Formula; Symmetry; Theory; Calculated band gap [eV]
Cs2TaOBr5; I4mm, No. 107; DFT-HSE06; 3.2
Mg2YSbO6; R3, No. 146; DFT (LDA); 3.5